monoclinic CuPt$_3$Ni$_2$Co$_3$ (C2, #5), (1 3 1) surface by DFT-r2SCAN → surface energy 1.82 J/m²
rhombohedral Ga$_3$AsS$_3$ (R3m, #160), (02$\bar{2}$1) surface by r²SCAN+rVV10 (remark: may be polar) → surface energy 0.78 J/m²
Sr2CaPbSe4 (P4/mmm), (001) surface by r²SCAN+rVV10 → surface energy 0.48 J/m²
monoclinic PtSi$_2$P$_2$ (C2/c, #15), (0 0 1) surface by DFT-r2SCAN → surface energy 0.88 J/m²